Simulation summary

Calculations on spinel CdIn2Se4 with r²SCAN+rVV10 yield a ΔEf of -0.71 eV per atom.
With HSE06, we obtain for ScVO3 [R-3, rhombohedral] a calculated minimum direct band gap of 2.80 eV.